DFT results

Crystal; Case; Theory; Remark; Result
wz-CoO(0001) with 5.7 bridging OH nm⁻², as a model of the native oxide on cobalt; "HfCl4 adsorbed on a full inhibitor layer of butanethiol (bound by BuSH + OH* → C4H9S* + H2O; 5.7 per nm²), less one molecule per cell,, simulation cell cross-section 1.40 nm²"; r2SCAN+rVV10; "not checked against measurements; includes a rearrangement of the surface"; energy change on adsorption of the intact molecule (negative if bound) -1.04 eV
a-In-Zn-O (cation ratio In:Zn = 1:3); "Zn atom (bonded to 4 O; 3.71 Å from the defect) at an O vacancy holding one H (charge +1; as H on metal; the missing O was bonded to 4 Zn; nearest metals Zn at 1.7 Å, Zn at 2.0 Å, Zn at 2.4 Å, Zn at 2.6 Å and Zn at 3.4 Å)"; LAK on r2SCAN geometries; "such values missed their lab check; a learned potential made the glass; includes a lasting rearrangement of the glass; the sign means little, as η is near 1"; zinc-67 quadrupolar coupling C_Q 20.9 MHz
non-crystalline In–Ga–Zn oxide with [In]:[Ga]:[Zn] = 1:3:6; O atom (neighbours Ga at 1.84 Å (which has 4 O), Zn at 2.00 Å (4 O), Zn at 2.03 Å (4 O), Zn at 2.04 Å (5 O)), undefected host, quenched structure no. 1; r²SCAN; "not checked against measurements; a learned potential made the glass"; O 1s binding energy shift in the initial-state approximation, relative to the O mean in the pristine film -0.02 eV
amorphous In-Ga-Zn oxide (In:Ga:Zn = 3:1:1); "In atom (neighbours O at 2.13, 2.14, 2.17, 2.19, 2.29 and 2.37 Å; nearest metal In at 3.32 Å; 3.05 Å from the defect) at interstitial H (charge +1; as a hydroxyl; nearest metals Zn at 2.5 Å, In at 2.7 Å, Zn at 2.7 Å, In at 2.8 Å and Zn at 2.8 Å)"; r²SCAN; "such values missed their lab check, which had only other elements; a learned potential made the glass"; "¹¹⁵In quadrupole coupling C_Q (eQV_zz/h) 164 MHz; quadrupolar asymmetry parameter ηQ 0.78"
ZnO:F (P6₃mc) with [F] = 5.9×10²⁰ cm⁻³ (1.39% of O sites); regularly spaced neutral dopants, constrained to the pristine r2SCAN cell, no SO coupling; LAK on r2SCAN geometries; not checked against measurements; free-electron density normalized to the dopant density (n/N_dop) 1
reactant complex of the gas-phase reaction CH3CH2SH + Si(OH)3(Si(OH)3) → SiH(OH)3 + Si(OH)3(SCH2CH3); "singlet; second reactant: a molecular model of an oxygen vacancy, which is an Si-Si bond; surface modeled: silica"; r2SCAN-D4//ωB97X-D3(BJ); not checked against measurements; H(298 K) − ΣH(free reactants, 298 K) -28.9 kJ/mol
non-crystalline In–Ga–Zn oxide with [In]:[Ga]:[Zn] = 5:1:3; "In atom (bonded to 5 O; 2.82 Å from the defect) at an O vacancy holding two H (charge +2; as one H on metal and a hydroxyl; the missing O was bonded to 3 In and 1 Ga; nearest metals Ga at 1.8 Å, In at 2.3 Å, In at 2.3 Å, In at 2.3 Å and In at 3.5 Å)"; HSE06 on r2SCAN geometries; "such values missed their lab check, which had only other elements; a learned potential made the glass"; ¹¹⁵In quadrupole coupling C_Q (eQV_zz/h) -271 MHz
amorphous-phase InGaZnO₄; "O atom (bonded to 2 Ga and 1 Zn; 2.83 Å from the defect) at interstitial H (charge -1; as H on metal; nearest metals Zn at 1.6 Å, In at 2.1 Å, Zn at 2.8 Å, In at 3.0 Å and Ga at 3.3 Å)"; HSE06 on r2SCAN geometries; "such values missed their lab check; a learned potential made the glass; usually not the lowest form at this charge"; C_Q (e²qQ/h) of ¹⁷O -3.61 MHz